SevenNet-0 (machine-learned potential) predicts that Ag₄EuMg₂ (I4/mmm, tetragonal) has a bulk modulus B of 55 GPa.
PET-MAD-S 1.6 (machine-learned potential) predicts that WRh3 (P63/mmc) has a bulk modulus B of 246 GPa.
DFT-r2SCAN predicts that GeLaNbO₆ (P-31c, trigonal) has a bulk modulus B of 152 GPa.
DFT-HSE06 gives Ba5Sb2OSe (P4/mmm) a bulk modulus B of 36 GPa.
DFT-r2SCAN gives AsBa₄Br₅ (Immm, orthorhombic) a bulk modulus B of 22 GPa.
DFT-r2SCAN gives InPd₂ (C2/m, monoclinic) a bulk modulus B of 147 GPa.
DFT-HSE06 gives BaPbHgO2Br2 (Cm) a bulk modulus B of 29 GPa.
PET-MAD-S 1.6 (machine-learned potential) predicts that MoN₂V₃ (P3m1, trigonal) has a bulk modulus B of 273 GPa.
SevenNet-0 (machine-learned potential) gives Co₅MoTi₆ (Immm, orthorhombic) a bulk modulus B of 176 GPa.
MACE-MPA-0 (machine-learned potential) gives GePt₂Si₃Ti₄ (Amm2, orthorhombic) a bulk modulus B of 154 GPa.
PET-OMat-S (machine-learned potential) gives Al₂LaY (P4/mmm, tetragonal) a bulk modulus B of 56 GPa.
MACE-MPA-0 (machine-learned potential) predicts that AuInSn (I4/mmm, tetragonal) has a bulk modulus B of 55 GPa.
PET-OMat-S (machine-learned potential) gives Co₂NiRu (Cm, monoclinic) a bulk modulus B of 171 GPa.
CHGNet 0.3.0 (machine-learned potential) gives CuF₆LiV (P312, trigonal) a bulk modulus B of 76 GPa.
PET-MAD-S 1.6 (machine-learned potential) predicts that CdLa₂Rh₃ (R-3m, rhombohedral) (cell parameters taken from La₂Rh₃Zn) has a bulk modulus B of 143 GPa.
PET-MAD-S 1.6+D3(BJ) (machine-learned potential) gives Al₂As₃In₃P₂ (Imm2, orthorhombic) a bulk modulus B of 66 GPa.
PET-MAD-S 1.6 (machine-learned potential) predicts that IrTa₄Zn₃ (Pmmm, orthorhombic) has a bulk modulus B of 179 GPa.
DFT-PBEsol predicts that CoCuNi₂Rh₄ (P4mm, tetragonal) has a bulk modulus B of 241 GPa.
rVV10 predicts that CaH₂Se₂ (P-3m1, trigonal) (cell parameters taken from CaH₂S₂) has a bulk modulus B of 38 GPa.
MACE-MPA-0 (machine-learned potential) gives C₂Zr₃ (P4/mbm, tetragonal) a bulk modulus B of 162 GPa.
MACE-MPA-0 (machine-learned potential) gives FeNTi₂ (R-3m, rhombohedral) (remark: doubtful: it relaxed to a cell whose proportions differ from the given one's by over 8%) a bulk modulus B of 154 GPa.
SevenNet-l3i5 (machine-learned potential) predicts that ClCuLaO₇Sb₂ (P4/mmm, tetragonal) has a bulk modulus B of 129 GPa.
DFT-PBEsol gives InNi₂Sn₃ (P4₂/mcm, tetragonal) a bulk modulus B of 95 GPa.
PET-OMat-S (machine-learned potential) predicts that FePt3Ni3 (R3m) has a bulk modulus B of 208 GPa.
DFT-r2SCAN gives Be₂Ge (Fm-3m, cubic) a bulk modulus B of 97 GPa.
DFT-PBEsol predicts that Si₂W₃ (P4/mbm, tetragonal) has a bulk modulus B of 267 GPa.
PET-OMat-S (machine-learned potential) gives Cu2InSn (Amm2) a bulk modulus B of 70 GPa.
SevenNet-l3i5 (machine-learned potential) predicts that CuNi₃Pt₆Ru₆ (Fmm2, orthorhombic) has a bulk modulus B of 255 GPa.
PET-OMat-S (machine-learned potential) predicts that CoFe₄Pt₃ (C2/m, monoclinic) has a bulk modulus B of 156 GPa.
DFT-r2SCAN gives Fe3CoPd2 (C2/m) a bulk modulus B of 175 GPa.
DFT-PBEsol predicts that NV₂Zr (P4/nmm, tetragonal) has a bulk modulus B of 220 GPa.
DFT-r2SCAN predicts that Al₂FeMgRh₄ (P4/mmm, tetragonal) has a bulk modulus B of 193 GPa.